Calculated properties

crystal; case; functional; remark; result
a-SiO2 (normal density, bond-switching model); one Ne atom, site of lowest insertion energy in one supercell, nearest atom of the unperturbed glass 3.09 Å from its center, tightest contact Ne–O 3.09 Å, thermal motion neglected; r²SCAN+rVV10; the glass is a bond-switching model; "neon partial charge from Bader analysis -0.01 e; largest shift in position of a host atom 0.02 Å; E_strain (glass) 0.00 eV"
Si32P4O74 model of phosphosilicate glass with one phosphorus atom per eight silicon atoms; one Ne atom, transition state, bottleneck of one cell, ring atoms: 9 Si, 1 P and 10 O, center to nearest atom of unperturbed glass: 2.15 Å, shortest contact: 2.46 Å for Ne–O; r²SCAN+rVV10; the glass is a bond-switching model; "neon partial charge from Bader analysis -0.03 e; largest shift in position of a host atom 0.35 Å; E_strain (glass) 0.14 eV"
AlN glass; one Ne atom, transition-state structure in the ring of 5 Al and 5 N forming one cell's limiting constriction, whose centre lies 1.32 Å from the nearest atom of the undistorted network, shortest contact 2.22 Å from guest Ne to host N; r²SCAN+rVV10; "a learned potential made the glass; bonds of the glass change"; "neon partial charge from Bader analysis -0.11 e; largest shift in position of a host atom 1.44 Å; E_strain (glass) 1.78 eV; strain energy not recovered on removing the gas 0.04 eV"
porous carbon-doped oxide (SiCOH) with a methyl-to-silicon ratio of 2:3 (Si27C18O45H54 supercell); one Ne atom, at the TS, bottleneck of one cell, d(center–nearest atom) = 2.93 Å in the unperturbed host, guest–host d_min = 2.93 Å for Ne···H; r²SCAN+rVV10; "the glass is a bond-switching model; what the saddle joins is unconfirmed; a lower path may be missing"; "neon partial charge from Bader analysis 0.00 e; largest shift in position of a host atom 0.02 Å; E_strain (glass) 0.00 eV"
H-free a-SiO_xC_y with 9 at.% C (cell composition Si42C10O64); one Ne atom, transition state, bottleneck of one cell, ring atoms: 6 Si, 1 C and 5 O, center to nearest atom of unperturbed glass: 1.73 Å, shortest contact: 2.27 Å for Ne–O; r²SCAN+rVV10; the glass is a bond-switching model; "neon partial charge from Bader analysis -0.04 e; largest shift in position of a host atom 0.56 Å; E_strain (glass) 0.45 eV"
Nb2O5 glass; one Ne atom, site of lowest insertion energy in one supercell, nearest atom of the unperturbed glass 2.77 Å from its center, tightest contact Ne–O 2.82 Å, thermal motion neglected; r²SCAN+rVV10; a learned potential made the glass; "neon partial charge from Bader analysis -0.02 e; largest shift in position of a host atom 0.05 Å; E_strain (glass) 0.00 eV"
hydrogenated amorphous silicon nitride (SiN:H) with 20% H (modelled as Si44N62H26); one Ne atom, at one cell's lowest site, centred 2.27 Å from the nearest atom of the undisturbed glass, closest contact Ne to H 2.31 Å, at rest; r²SCAN+rVV10; the glass is a bond-switching model; "neon partial charge from Bader analysis -0.03 e; largest shift in position of a host atom 0.08 Å; E_strain (glass) 0.01 eV"
Al2O3 glass; one Ne atom, site of lowest insertion energy in one supercell, nearest atom of the unperturbed glass 2.58 Å from its center, tightest contact Ne–O 2.65 Å, thermal motion neglected; r²SCAN+rVV10; a learned potential made the glass; "neon partial charge from Bader analysis -0.04 e; largest shift in position of a host atom 0.07 Å; E_strain (glass) 0.01 eV"
hydrogenated amorphous silicon carbide (a-SiC:H, 42 at.% H, Si40C44H60 cell); one Ne atom, site of lowest insertion energy in one supercell, nearest atom of the unperturbed glass 2.37 Å from its center, tightest contact Ne–H 2.42 Å, thermal motion neglected; r²SCAN+rVV10; the glass is a bond-switching model; "neon partial charge from Bader analysis -0.03 e; largest shift in position of a host atom 0.06 Å; E_strain (glass) 0.01 eV"
hydrogenated amorphous silicon carbon nitride (SiCN:H) with 21 at.% H (model composition Si46N32C26H28); one Ne atom, site of lowest insertion energy in one supercell, nearest atom of the unperturbed glass 2.54 Å from its center, tightest contact Ne–H 2.55 Å, thermal motion neglected; r²SCAN+rVV10; the glass is a bond-switching model; "neon partial charge from Bader analysis -0.02 e; largest shift in position of a host atom 0.01 Å; E_strain (glass) 0.00 eV"
SiOCN glass (H atomic fraction 11%, model stoichiometry Si40O40N18C10H14); one Ne atom, site of lowest insertion energy in one supercell, nearest atom of the unperturbed glass 2.65 Å from its center, tightest contact Ne–H 2.65 Å, thermal motion neglected; r²SCAN+rVV10; the glass is a bond-switching model; "neon partial charge from Bader analysis -0.01 e; largest shift in position of a host atom 0.01 Å; E_strain (glass) 0.00 eV"
amorphous Si4O5N2; one Ne atom, at one cell's lowest site, centred 2.91 Å from the nearest atom of the undisturbed glass, closest contact Ne to O 2.93 Å, at rest; r²SCAN+rVV10; a learned potential made the glass; "neon partial charge from Bader analysis -0.02 e; largest shift in position of a host atom 0.02 Å; E_strain (glass) 0.00 eV"